Compound	Space group	Case	Theory	Remark	Result
Ti2Ni2AlSb	I-42d	electrons	r2SCAN+SOC	The undoped crystal's own electrons and holes change the coefficient by 10 μV/K or more up to 10¹⁸ per cm³ at 600 K and up to 10¹⁹ at 900 K, and the second set's often at heavier doping and lower temperature too. Those values hang on the gap, and on giving electrons and holes the same relaxation time. HSE06 gives these bands a gap of 0.79 eV	thermopower S with 1e+18 carriers/cm³ at 300 K -593 μV/K; thermopower S with 1e+19 carriers/cm³ at 300 K -396 μV/K; thermopower S with 1e+20 carriers/cm³ at 300 K -210 μV/K; thermopower S with 1e+21 carriers/cm³ at 300 K -63 μV/K
MgS	R3m	electrons	r2SCAN+SOC	-	thermopower S with 1e+18 carriers/cm³ at 900 K -476 μV/K; thermopower S with 1e+19 carriers/cm³ at 900 K -281 μV/K; thermopower S with 1e+20 carriers/cm³ at 900 K -118 μV/K
ε-Ag2V4O11	C2/m	-	r²SCAN	-	mean LO phonon frequency ω_LO 61 meV
K4ZnAs2	R-3m	-	HSE06+SOC	-	undoped a-axis Seebeck coefficient at 900 K -670 μV/K; intrinsic c-axis thermopower at 900 K -770 μV/K